Compound; Space group; Case; Functional; Remark; E_vac − EF [eV]
(110)-oriented tetragonal PdPtCo2 surface; P4/mmm; 9.3 Å thin film; DFT-HSE06; doubtful: the cells may be in different spin or electronic states, so their differences needn't come from the stated change; 4.68